Simulation summary

According to r2SCAN, an H atom (neighbours Ga at 1.54 Å (which has 3 O), Ga at 1.93 Å (4 O); nearest O at 2.38 and 2.50 Å) at an O vacancy holding one H (charge 0; as H on metal; the missing O was bonded to 3 Ga; nearest metals Ga at 1.4 Å, Ga at 1.8 Å, Ga at 2.6 Å, Ga at 3.4 Å and Ga at 3.5 Å) in amorphous Ga₂O₃ (remark: not checked against measurements; a learned potential made the glass; this form is never the stable one in HSE06) has an isotropic part of the ¹H hyperfine tensor of 2.8 MHz, a principal ¹H hyperfine coupling constant of least magnitude of 1.2 MHz, a ¹H A-tensor principal value (middle by absolute value) of 1.6 MHz and a strongest principal hyperfine coupling to the hydrogen-1 nucleus of 5.5 MHz.

According to LAK on r²SCAN geometries, an H atom (neighbours Ga at 1.59 Å (which has 3 O), Ga at 1.86 Å (3 O); nearest O at 2.35 and 2.47 Å) at an O vacancy holding one H (charge 0; as H on metal; the missing O was bonded to 3 Ga; nearest metals Ga at 1.8 Å, Ga at 1.9 Å, Ga at 2.3 Å, Ga at 2.9 Å and Ga at 3.3 Å) in Ga-Zn-O in the amorphous phase (Ga:Zn at. ratio 5:1) (remark: not checked against measurements; a learned potential made the glass; this form is never the stable one in HSE06) has an isotropic part of the ¹H hyperfine tensor of -1.8 MHz, a principal ¹H hyperfine coupling constant of least magnitude of 0.9 MHz, a ¹H A-tensor principal value (middle by absolute value) of -2.9 MHz and a strongest principal hyperfine coupling to the hydrogen-1 nucleus of -3.4 MHz.

At the r2SCAN level, an H atom (neighbours Zn at 1.81 Å (which has 4 O); nearest O at 2.33 and 2.39 Å) with the most spin in its sphere at interstitial H (charge 0; as H on metal; nearest metals Zn at 1.8 Å, Zn at 2.4 Å, Ga at 2.7 Å, Ga at 2.8 Å and In at 3.3 Å) in amorphous indium gallium zinc oxide with an atomic ratio of In:Ga:Zn = 1:3:6 (remark: a learned potential made the glass; the structure isn't a minimum in HSE06; this form is never the stable one in HSE06) shows an isotropic part of the ¹H hyperfine tensor of 1040 MHz, a principal ¹H hyperfine coupling constant of least magnitude of 1038 MHz, a ¹H A-tensor principal value (middle by absolute value) of 1040 MHz and a strongest principal hyperfine coupling to the hydrogen-1 nucleus of 1042 MHz.

At the LAK on r²SCAN geometries level, an H atom (neighbours Zn at 1.74 Å (which has 5 O), Zn at 1.84 Å (4 O); nearest O at 2.30 and 2.35 Å) with the most spin in its sphere at interstitial H (charge 0; as H on metal; nearest metals Zn at 1.7 Å, Zn at 1.8 Å, Zn at 2.8 Å, Zn at 2.9 Å and In at 2.9 Å) in amorphous In-Zn oxide (In:Zn = 1:3) (remark: a learned potential made the glass; the structure isn't a minimum in HSE06; this form is never the stable one in HSE06) shows an isotropic part of the ¹H hyperfine tensor of 754 MHz, a principal ¹H hyperfine coupling constant of least magnitude of 752 MHz, a ¹H A-tensor principal value (middle by absolute value) of 754 MHz and a strongest principal hyperfine coupling to the hydrogen-1 nucleus of 757 MHz.

According to r2SCAN, an H atom (neighbours Ga at 1.61 Å (which has 3 O), In at 2.08 Å (5 O); nearest O at 2.65 and 2.67 Å) at an O vacancy holding one H (charge 0; as H on metal; the missing O was bonded to 2 In, 1 Ga and 1 Zn; nearest metals In at 1.9 Å, In at 2.0 Å, In at 2.6 Å, In at 2.8 Å and Ga at 3.4 Å) in amorphous In-Ga-Zn oxide (In:Ga:Zn = 2:3:1) (remark: not checked against measurements; a learned potential made the glass; this form is never the stable one in HSE06) has an isotropic part of the ¹H hyperfine tensor of 11.1 MHz, a principal ¹H hyperfine coupling constant of least magnitude of 9.7 MHz, a ¹H A-tensor principal value (middle by absolute value) of 10.3 MHz and a strongest principal hyperfine coupling to the hydrogen-1 nucleus of 13.2 MHz.

At the r2SCAN level, an H atom (neighbours Ga at 1.68 Å (which has 3 O), In at 1.92 Å (4 O); nearest O at 2.67 and 2.71 Å) at an O vacancy holding one H (charge 0; as H on metal; the missing O was bonded to 3 In and 1 Ga; nearest metals In at 1.9 Å, Zn at 2.1 Å, In at 2.3 Å, Ga at 3.0 Å and Ga at 3.5 Å) in amorphous InGaZnO4 of low density (5.53 g/cm³) (remark: not checked against measurements; a learned potential made the glass; this form is never the stable one in HSE06) shows an isotropic part of the ¹H hyperfine tensor of 7.6 MHz, a principal ¹H hyperfine coupling constant of least magnitude of 6.4 MHz, a ¹H A-tensor principal value (middle by absolute value) of 6.8 MHz and a strongest principal hyperfine coupling to the hydrogen-1 nucleus of 9.6 MHz.

According to HSE06 on r²SCAN geometries, an H atom (neighbours Zn at 1.77 Å (which has 5 O), In at 2.19 Å (4 O); nearest O at 2.54 and 2.70 Å) at an O vacancy holding one H (charge 0; as H on metal; the missing O was bonded to 1 In, 2 Ga and 1 Zn; nearest metals In at 1.8 Å, Ga at 2.0 Å, Zn at 2.2 Å, Ga at 2.5 Å and Ga at 3.5 Å) in amorphous indium gallium zinc oxide with an atomic ratio of In:Ga:Zn = 3:2:1 (remark: not checked against measurements; a learned potential made the glass; it may ionize in a larger cell; this form is never the stable one in HSE06) has an isotropic part of the ¹H hyperfine tensor of 287 MHz, a principal ¹H hyperfine coupling constant of least magnitude of 283 MHz, a ¹H A-tensor principal value (middle by absolute value) of 284 MHz and a strongest principal hyperfine coupling to the hydrogen-1 nucleus of 296 MHz.

According to r2SCAN, an H atom (neighbours Ga at 1.57 Å (which has 4 O); nearest O at 2.29 and 2.64 Å) at an O vacancy holding one H (charge 0; as H on metal; the missing O was bonded to 1 In and 2 Ga; nearest metals In at 1.7 Å, Ga at 1.8 Å, In at 2.7 Å, Ga at 2.8 Å and Ga at 3.3 Å) in amorphous indium gallium zinc oxide with an atomic ratio of In:Ga:Zn = 1:2:1 (remark: not checked against measurements; a learned potential made the glass; it may ionize in a larger cell; this form is never the stable one in HSE06) has an isotropic part of the ¹H hyperfine tensor of 18.3 MHz, a principal ¹H hyperfine coupling constant of least magnitude of 17.3 MHz, a ¹H A-tensor principal value (middle by absolute value) of 17.5 MHz and a strongest principal hyperfine coupling to the hydrogen-1 nucleus of 20.0 MHz.

At the r2SCAN level, an H atom (neighbours Zn at 1.75 Å (which has 5 O), Ga at 2.13 Å (4 O); nearest O at 2.22 and 2.32 Å) with the most spin in its sphere at interstitial H (charge 0; as H on metal; nearest metals Zn at 1.7 Å, Ga at 2.1 Å, Ga at 2.6 Å, Ga at 2.7 Å and Ga at 3.1 Å) in amorphous indium gallium zinc oxide with an atomic ratio of In:Ga:Zn = 1:4:1 (remark: a learned potential made the glass; this form is never the stable one in HSE06) shows an isotropic part of the ¹H hyperfine tensor of 1007 MHz, a principal ¹H hyperfine coupling constant of least magnitude of 1006 MHz, a ¹H A-tensor principal value (middle by absolute value) of 1006 MHz and a strongest principal hyperfine coupling to the hydrogen-1 nucleus of 1010 MHz.

According to r2SCAN, an H atom (neighbours Ga at 2.11 Å (which has 4 O); nearest O at 2.28 and 2.28 Å) with the most spin in its sphere at interstitial H (charge 0; as H on metal; nearest metals Ga at 2.1 Å, Ga at 2.5 Å, In at 2.5 Å, Ga at 2.6 Å and Ga at 3.1 Å) in In-Ga-O in the amorphous phase (In:Ga at. ratio 1:2) (remark: a learned potential made the glass; this form is never the stable one in HSE06) has an isotropic part of the ¹H hyperfine tensor of 1245 MHz, a principal ¹H hyperfine coupling constant of least magnitude of 1239 MHz, a ¹H A-tensor principal value (middle by absolute value) of 1247 MHz and a strongest principal hyperfine coupling to the hydrogen-1 nucleus of 1248 MHz.

At the r2SCAN level, an H atom (neighbours In at 1.86 Å (which has 5 O), In at 1.93 Å (5 O); nearest O at 2.47 and 2.51 Å) at an O vacancy holding one H (charge 0; as H on metal; the missing O was bonded to 3 In; nearest metals In at 1.6 Å, In at 2.1 Å, In at 2.4 Å, In at 3.1 Å and In at 3.8 Å) in amorphous In₂O₃ (remark: not checked against measurements; a learned potential made the glass; this form is never the stable one in HSE06) shows an isotropic part of the ¹H hyperfine tensor of 12.6 MHz, a principal ¹H hyperfine coupling constant of least magnitude of 11.6 MHz, a ¹H A-tensor principal value (middle by absolute value) of 11.9 MHz and a strongest principal hyperfine coupling to the hydrogen-1 nucleus of 14.2 MHz.

According to HSE06 on r²SCAN geometries, an H atom (neighbours Zn at 1.69 Å (which has 3 O), Zn at 1.74 Å (4 O), In at 2.42 Å (4 O); nearest O at 2.71 and 2.74 Å) at an O vacancy holding one H (charge 0; as H on metal; the missing O was bonded to 1 In and 3 Zn; nearest metals Zn at 1.7 Å, In at 1.9 Å, Zn at 2.1 Å, Zn at 2.6 Å and Zn at 3.5 Å) in amorphous indium gallium zinc oxide with an atomic ratio of In:Ga:Zn = 1:1:2 (remark: not checked against measurements; a learned potential made the glass; it may ionize in a larger cell; this form is never the stable one in HSE06) has an isotropic part of the ¹H hyperfine tensor of 114 MHz, a principal ¹H hyperfine coupling constant of least magnitude of 109 MHz, a ¹H A-tensor principal value (middle by absolute value) of 110 MHz and a strongest principal hyperfine coupling to the hydrogen-1 nucleus of 122 MHz.

According to r2SCAN, an H atom (neighbours Zn at 1.80 Å (which has 4 O), Zn at 1.90 Å (4 O), In at 2.02 Å (5 O); nearest O at 2.21 and 2.33 Å) with the most spin in its sphere at interstitial H (charge 0; as H on metal; nearest metals Zn at 1.8 Å, Zn at 1.9 Å, In at 2.0 Å, Zn at 2.4 Å and Ga at 3.2 Å) in amorphous indium gallium zinc oxide with an atomic ratio of In:Ga:Zn = 2:1:1 (remark: a learned potential made the glass; this form is never the stable one in HSE06) has an isotropic part of the ¹H hyperfine tensor of 756 MHz, a principal ¹H hyperfine coupling constant of least magnitude of 754 MHz, a ¹H A-tensor principal value (middle by absolute value) of 755 MHz and a strongest principal hyperfine coupling to the hydrogen-1 nucleus of 760 MHz.

According to r2SCAN, an H atom (neighbours Ga at 1.60 Å (which has 3 O), Ga at 2.05 Å (4 O); nearest O at 2.52 and 2.69 Å) at an O vacancy holding one H (charge 0; as H on metal; the missing O was bonded to 2 In and 2 Ga; nearest metals Ga at 1.9 Å, Ga at 2.1 Å, In at 2.2 Å, In at 2.6 Å and Ga at 3.4 Å) in amorphous In-Ga oxide (In:Ga = 2:1) (remark: not checked against measurements; a learned potential made the glass; it may ionize in a larger cell; this form is never the stable one in HSE06) has an isotropic part of the ¹H hyperfine tensor of 34.5 MHz, a principal ¹H hyperfine coupling constant of least magnitude of 27.3 MHz, a ¹H A-tensor principal value (middle by absolute value) of 28.1 MHz and a strongest principal hyperfine coupling to the hydrogen-1 nucleus of 47.9 MHz.

At the r2SCAN level, an H atom (neighbours Zn at 1.69 Å (which has 3 O), Zn at 1.76 Å (4 O); nearest O at 2.41 and 2.55 Å) at an O vacancy holding one H (charge 0; as H on metal; the missing O was bonded to 1 In and 2 Zn; nearest metals In at 1.7 Å, Zn at 2.2 Å, Zn at 2.5 Å, Zn at 2.6 Å and Zn at 3.1 Å) in amorphous In-Zn oxide (In:Zn = 1:5) (remark: not checked against measurements; a learned potential made the glass; this form is never the stable one in HSE06) shows an isotropic part of the ¹H hyperfine tensor of 78.2 MHz, a principal ¹H hyperfine coupling constant of least magnitude of 76.7 MHz, a ¹H A-tensor principal value (middle by absolute value) of 77.0 MHz and a strongest principal hyperfine coupling to the hydrogen-1 nucleus of 80.7 MHz.

According to LAK on r²SCAN geometries, an H atom (neighbours Zn at 2.16 Å (which has 5 O); nearest O at 2.24 and 2.46 Å) with the most spin in its sphere at interstitial H (charge 0; as H on metal; nearest metals Zn at 2.2 Å, In at 2.5 Å, In at 2.6 Å, In at 2.9 Å and Zn at 3.0 Å) in In-Zn-O in the amorphous phase (In:Zn at. ratio 1:2) (remark: a learned potential made the glass; the structure isn't a minimum in HSE06; this form is never the stable one in HSE06) has an isotropic part of the ¹H hyperfine tensor of 1186 MHz, a principal ¹H hyperfine coupling constant of least magnitude of 1180 MHz, a ¹H A-tensor principal value (middle by absolute value) of 1187 MHz and a strongest principal hyperfine coupling to the hydrogen-1 nucleus of 1189 MHz.